crystal, symmetry, method, remark, "energy of mixing ΔE_mix (reference states: MgHgSe2 and CdHgSe2, both in space group C2/c) [meV/atom]"
MgCd3Hg4Se8, C2, LDA, doubtful: it includes the strain energy of another functional's geometry, 0.871
ordered Mg0.25Cd0.25Hg0.5Se, P-1, LDA, doubtful: it includes the strain energy of another functional's geometry, 1.936